Computed values

## Cd2Hg2SeTe3 [P3m1]
Stillinger-Weber (force field) results
bulk modulus: 44 GPa

## Na2TaNb5O16 [P1]
SevenNet-0 (machine-learned potential) results
bulk modulus: 88 GPa

## Zn3HgS3Se [Amm2]
DFT (PBEsol) results
bulk modulus: 70 GPa

## HgZn4S2Te3 [R3m]
Stillinger-Weber (force field) results
bulk modulus: 80 GPa

## Pd4Pt4Ag [I4/mmm]
DFT (PBEsol) results
bulk modulus: 228 GPa

## RuPtZnAl [F-43m]
DFT (PBEsol) results
bulk modulus: 216 GPa

## RbNaZnO2 [C2/m]
DFT (PBEsol) results
bulk modulus: 45 GPa

## CaScP [P4/nmm]
DFT (PBEsol) results
bulk modulus: 63 GPa

## Mg3TeS2 [Cmc21]
DFT (PBEsol) results
bulk modulus: 50 GPa

## Ge4SeTe3 [Cmmm]
DFT (PBEsol) results
bulk modulus: 58 GPa

## YAgSe2 [C2/m]
PET-OMAD-S (machine-learned potential) results
bulk modulus: 43 GPa

## Mg3HgO4 [Imm2]
DFT (PBEsol) results
bulk modulus: 122 GPa

## TaNb2MoP4 [P3m1]
DFT (PBEsol) results
bulk modulus: 212 GPa

## Cs2SrZn2Se2S2 [C2/m]
DFT (PBEsol) results
bulk modulus: 28 GPa

## Ca4SnAs [P4/mmm]
PET-OMat-S (machine-learned potential) results
bulk modulus: 33 GPa

## MgPSe2Br [C2/m]
PET-OMat-S (machine-learned potential) results
bulk modulus: 14 GPa

## LaAgIn3 [I4mm]
MACE-MPA-0 (machine-learned potential) results
bulk modulus: 62 GPa

## Y5Ga [P4/mmm]
DFT (PBEsol) results
bulk modulus: 46 GPa

## Zr3MoIr2 [Cmmm]
PET-MAD-S 1.6 (machine-learned potential) results
bulk modulus: 155 GPa

## Zr4AgZn3 [P4/mmm]
DFT (PBEsol) results
bulk modulus: 118 GPa

## CsMg4PAs2 [P4/mmm]
PET-MAD-S 1.6+D3(BJ) (machine-learned potential) results
bulk modulus: 32 GPa

## K2LiNbO4 [I-4]
MACE-MPA-0 (machine-learned potential) results
remark: doubtful: it relaxed to a cell whose proportions differ from the given one's by over 8%
bulk modulus: 40 GPa

## In2Al2NSb3 [P-4m2]
DFT (PBEsol) results
bulk modulus: 60 GPa

## CoNiGe4 [R-3m]
MACE-MPA-0 (machine-learned potential) results
bulk modulus: 124 GPa